Simulation summary

Fe3O2(BO3) (Pbam) by r2SCAN+U → stiffness coefficient c44 31.6 GPa, stiffness coefficient c55 51.5 GPa, stiffness coefficient c66 86.2 GPa
CuK2CsO2 (I4/mmm) by DFT-r2SCAN → Cs 5p orbital occupancy per atom 5.9, cesium 5p band centre (filled states only, valence band top at zero) -9.98 eV, K 3p orbital occupancy per atom 5.9, potassium 3p band centre (filled states only, valence band top at zero) -13.86 eV, Cu 3d orbital occupancy per atom 9.5, copper 3d band centre (filled states only, valence band top at zero) -1.94 eV
AuPtSb (C2/m) by DFT-r2SCAN → C_abs/V of a small sphere in water (400–700 nm) 16 μm²/μm³, C_abs/V of a small sphere in water (700–1350 nm) 3.5 μm²/μm³
Pb2Ba3TeO9 (P-1) by DFT-r2SCAN → mean Ba Bader volume 23.8 Å^3, mean Pb Bader volume 16.3 Å^3, mean Te Bader volume 8.7 Å^3, mean O Bader volume 14.3 Å^3